r²SCANh predicts that As₂CdCoMgO₈ (space group P1) (ε_biax = -0.8% in the (001) plane) has a magnetic moment per atom of 0.2 Bohr magnetons per atom.

hybrid DFT (HSE06) predicts that CaLa₂Mg₃Ni₄ (space group C222) has a calculated band gap Eg of 0.0 eV.

GW (G₀W₀@r²SCAN) gives C₂H₂N₂S₂ (space group Pbca) a calculated band gap Eg of 5.1 eV.

hybrid DFT (HSE06) gives H₂Mn₂O₃ (space group P3̄m1) (constrained to the H₂Zn₂O₃ lattice) a highest spin magnetic moment among all atomic sites of 4.578 μB.

RPA@r²SCAN predicts that HfO₄Pt (space group Cmmm) (initial space group P2/m) has a relative energy vs. the I41md polymorph of -18.08 meV per atom.

hybrid DFT (HSE06) gives BaZnGe2O6 (space group R-3) (on the lattice of SrZnGe2O6) a calculated band gap Eg of 4.9 eV.

DFT (PBEsol) gives CdGeK₂O₄ (space group I4̄) (remark: without LO-TO splitting) a highest-frequency Γ mode without LO–TO splitting of 720 cm^-1.

WC gives bismuth sulphide (space group P31c) a calculated minimum direct energy gap of 0.931 eV. As measured, Bi2S3 (Pnma) has a smallest direct gap of 1.7 eV (electrodeposited film).

PET-OMat-S (machine-learned potential) predicts that RuV₂ (space group I4/mmm) has a formation energy of -0.3 eV per atom.

DFT (r2SCAN) gives AlCr (space group Fd3̄m) a length of lattice vector a of 6.039 Å, a theoretical density of 4.763 g/cm³ and a mean distance to the closest neighbouring atom of 2.615 Å.

MACE-MPA-0 (machine-learned potential) predicts that MnNbO₆Sr₂ (space group Fm3̄m) (initial space group: Fm-3m) has a volume of 13 Å^3/atom.

DD-RSH-CAM gives SnTe₃Th (space group P2₁/m) a calculated minimum direct energy gap of 0.958 eV.

DFT (PBEsol) predicts that chromium diarsenide (space group P6̄m2) has a modulus of rigidity (Hill average) of 53.16 GPa, a VRH Young's modulus of 137.5 GPa, an elastic modulus C11 of 146.4 GPa, an elastic modulus C12 of 76.93 GPa, an elastic modulus C13 of 68.75 GPa and an elastic modulus C33 of 326.4 GPa.

rVV10 gives CoNbSe₂ (space group P4̄m2) (ε_biax = +1.2% in the (001) plane) (remark: doubtful) an E_MCA (positive: easy axis, negative: easy plane) of -0.044 meV per atom.

revTPSS predicts that Al₂BaNbO₆ (space group I4̄2m) (pressurized to 4 GPa) has a DOS within ~0.2 eV of EF of 0.497 states/eV per atom.

hybrid DFT (HSE06) predicts that In4AlP4Sb (space group Imm2) has a calculated band gap Eg of 1.1 eV.

SCAN+rVV10 gives CrSSe (space group P3m1) (constrained to the VSeS lattice) a magnetic moment per atom of 0.8 Bohr magnetons per atom.

PET-OMat-S+D3(BJ) (machine-learned potential) gives ClH₃Sn (space group Cmc2₁) a formation energy of -0.2 eV per atom.

DFT (PBEsol) predicts that Na₃SSe₃V (space group R3m) has a volume of 42 Å^3/atom.

DFT (r2SCAN) gives monoclinic indium orthoniobate (ε_[100] = -1.6%, uniaxial) (remark: doubtful) a hole effective mass (harmonic mean over directions) of 2.032 mₑ.

BEEF-vdW predicts that Bi₂SbZr (space group Cmc2₁) has a DOS within ~0.2 eV of EF of 0.479 states/eV per atom.

HSE06+SOC gives Co2Ga2Se5 (space group P-3m1) (at 3 GPa) a highest spin magnetic moment among all atomic sites of 1.356 μB and a maximum magnitude of the site-projected orbital moment of 0.132 μB.

MACE-MPA-0 (machine-learned potential) predicts that Mg₂PbSn₂Te₅ (space group I4mm) (ε_[110] = +2%, uniaxial) has a volume of 32 Å^3/atom.

hybrid DFT (HSE06) gives CdSe₄SnZn (space group I4̄) a volume of 28 Å^3/atom.